Computed values

Calculations on Zn-site Si in Ti2ZnN MAX phase (site fraction 1/8) with HSEsol yield a DOS within ~0.4 eV of EF of 0.312 states/eV per atom.
With SOGGA, we obtain for WV3SeTe7 [R3m] a DOS within ~0.4 eV of EF of 0.490 states/eV per atom, a spin polarization near EF of -15.07 % and a maximum atom-resolved spin moment of 0.900 Bohr magnetons.
Calculations on Ru4Ga intermetallic [I4/m] with DFT (LDA) yield a DOS within ~0.4 eV of EF of 1.197 states/eV per atom.
With r2SCAN+SOC, we obtain for Cu-site Ag (site 3 of 4) in MgY3Cu8 intermetallic [Cm] (site fraction 1/24) a DOS within ~0.4 eV of EF of 0.560 states/eV per atom.
With r2SCAN+SOC, we obtain for AlB2-type ZrB2 [P6/mmm] a DOS within ~0.4 eV of EF of 0.098 states/eV per atom.
Calculations on Nb-site Hf in NbMo intermetallic [Pm-3m] (25% Hf-doped) with TPSS yield a DOS within ~0.4 eV of EF of 0.995 states/eV per atom.
Calculations on ruthenium bismuth oxide (Ru2BiO6) [P-31m] with TPSS yield a DOS within ~0.4 eV of EF of 0.773 states/eV per atom.
With DFT-PBEsol, we obtain for BaVO2H [P4/mmm] a DOS within ~0.4 eV of EF of 0.439 states/eV per atom, a spin polarization near EF of 49.70 % and a maximum atom-resolved spin moment of 1.406 Bohr magnetons.